{"formula": "Mn2Ta2O7", "sg": "C2/m", "xc": "r²SCAN+U", "net magnetic moment μ [μB/atom]": 0.00}
{"formula": "ScZrCoRh", "sg": "F-43m", "xc": "r2SCAN meta-GGA", "net magnetic moment μ [μB/atom]": 0.26}
{"formula": "EuNi2As2", "sg": "I4/mmm", "xc": "r2SCAN meta-GGA", "net magnetic moment μ [μB/atom]": 0.00}
{"formula": "MgNiPdZn", "sg": "F-43m", "xc": "r2SCAN meta-GGA", "net magnetic moment μ [μB/atom]": 0.06}
{"formula": "V5W4Mn", "sg": "P4/mmm", "xc": "r2SCAN meta-GGA", "net magnetic moment μ [μB/atom]": 0.03}
{"formula": "Ba3SrCa4", "sg": "I4/mmm", "xc": "r2SCAN meta-GGA", "net magnetic moment μ [μB/atom]": 0.00}
{"formula": "C18H38Cl4CrO4Zn2", "sg": "P-1", "xc": "r²SCAN+rVV10", "net magnetic moment μ [μB/atom]": 0.06}
{"formula": "Sc6Fe2Co", "sg": "Immm", "xc": "r2SCAN meta-GGA", "net magnetic moment μ [μB/atom]": 0.38}
{"formula": "YFeNi", "sg": "Imma", "xc": "r2SCAN meta-GGA", "net magnetic moment μ [μB/atom]": 0.78}
{"formula": "KAg2NpBr8", "sg": "P-1", "xc": "r²SCAN+rVV10", "net magnetic moment μ [μB/atom]": 0.00}
{"formula": "K2MnZr2Se6", "sg": "C2/m", "xc": "r²SCAN+rVV10", "net magnetic moment μ [μB/atom]": 0.00}
{"formula": "CaRh2As2", "sg": "I4/mmm", "xc": "r2SCAN meta-GGA", "net magnetic moment μ [μB/atom]": 0.00}
{"formula": "TlCuMn2Cl8", "sg": "P-3", "xc": "r²SCAN+U+rVV10", "net magnetic moment μ [μB/atom]": 0.67}
{"formula": "K2PuBr5", "sg": "Pnma", "xc": "r²SCAN+U", "net magnetic moment μ [μB/atom]": 0.62}
{"formula": "Sc6Pt2S", "sg": "P21/c", "xc": "r2SCAN meta-GGA", "net magnetic moment μ [μB/atom]": 0.06}
{"formula": "Ba2ScRhO6", "sg": "Fm-3m", "xc": "r2SCAN meta-GGA", "net magnetic moment μ [μB/atom]": 0.20}